Calculated properties

compound, symmetry, system, functional, remark, mean change in bond length on relaxing from the ideal cut [%], largest distance between nuclei across the wire [Å]
cubic rhodium silicide, P2_13, "isolated [111] wire in vacuum, 0.45 nm in diameter,, 10 atoms per unit cell, composition Rh5Si5", DFT-r2SCAN, partly reconstructed from the ideal cut, -0.5, 3.6
WC, P-6m2, "free-standing 0.6 nm diameter [2-1-10] nanowire, 8 atoms per repeat, as W4C4", DFT-r2SCAN, -, -5.0, 5.3
hexagonal cobalt, P6_3/mmc, "isolated [2-1-10] wire in vacuum, 0.61 nm in diameter,, 7 atoms/cell", DFT-PBEsol, -, -2.2, 4.3
cubic trimolybdenum silicide, Pm-3n, "isolated [111] wire in vacuum, 0.42 nm in diameter,, 8 atoms per unit cell, composition Mo6Si2", DFT-r2SCAN, partly reconstructed from the ideal cut, -1.5, 2.6
cubic rhodium aluminide, Pm-3m, "isolated [100] wire in vacuum, 1.84 nm in diameter,, 60 atoms per unit cell, composition Al30Rh30", DFT-r2SCAN, -, -0.5, 17.7
Mo, Im-3m, "free-standing 1.18 nm diameter [111] nanowire, 19 atoms per repeat", DFT-r2SCAN, -, -2.0, 9.9
cubic rhodium, Fm-3m, "isolated [100] wire in vacuum, 0.43 nm in diameter,, 4 atoms/cell", DFT-r2SCAN, "magnetic here, unlike the bulk, perhaps spuriously", -3.4, 2.5
IrAl, Pm-3m, "free-standing 1.47 nm diameter [100] nanowire, 38 atoms per repeat, as Al19Ir19", DFT-r2SCAN, -, -0.4, 13.9
cubic ruthenium aluminide, Pm-3m, "isolated [100] wire in vacuum, 1.17 nm in diameter,, 24 atoms per unit cell, composition Al12Ru12", DFT-r2SCAN, "magnetic here, unlike the bulk, perhaps spuriously", -1.2, 11.4
cubic cobalt monosilicide, P2_13, "isolated [110] wire in vacuum, 0.81 nm in diameter,, 30 atoms per unit cell, composition Co15Si15", DFT-r2SCAN, "magnetic here, unlike the bulk, perhaps spuriously", -1.2, 7.4
cubic copper, Fm-3m, "isolated [100] wire in vacuum, 1.35 nm in diameter,, 45 atoms/cell", DFT-r2SCAN, -, -0.9, 12.6
cubic cobalt disilicide, Fm-3m, "isolated [100] wire in vacuum, 0.42 nm in diameter,, 6 atoms per unit cell, composition Co2Si4", DFT-r2SCAN, "magnetic here, unlike the bulk, perhaps spuriously", -3.0, 2.6
tetragonal niobium phosphide, I4_1md, "isolated [110] wire in vacuum, 0.66 nm in diameter,, 10 atoms per unit cell, composition Nb5P5", DFT-r2SCAN, partly reconstructed from the ideal cut, 4.6, 4.8
cubic tantalum, Im-3m, "isolated [100] wire in vacuum, 0.46 nm in diameter,, 3 atoms/cell", DFT-r2SCAN, "magnetic here, unlike the bulk, perhaps spuriously", -7.1, 2.4
cubic tungsten, Im-3m, "isolated [100] wire in vacuum, 0.62 nm in diameter,, 6 atoms/cell", DFT-r2SCAN, -, -4.2, 4.7
PtSi, Pnma, "free-standing 0.86 nm diameter [010] nanowire, 14 atoms per repeat, as Pt7Si7", DFT-r2SCAN, partly reconstructed from the ideal cut, 1.3, 7.5